Simulation summary

We ran r2SCAN on Ag$_{2}$Al$_{2}$Se$_{3}$S in No. 5 and found that its G-modulus is 18 GPa and its modulus of elasticity is 49 GPa.
When the (1 1 0) face of Ti$_{2}$PdCu$_{2}$ in No. 129 is calculated with the study of adsorption in HSE06 (starting from r²SCAN's structures), the adsorption energy E$_{ads}$ of Cl at the HSE06 level is -2.304 eV.